{"formula": "NbTiMn4", "sg": "F-43m", "case": "on the lattice of HfTiMn4", "xc": "PBEsol", "near-Fermi-level density of states (DOS, window half-width ≈ 0.2 eV) [states/eV per atom]": 1.384, "spin polarisation near the Fermi level [%]": 5.67, "maximum local spin moment [Bohr magnetons]": 0.667}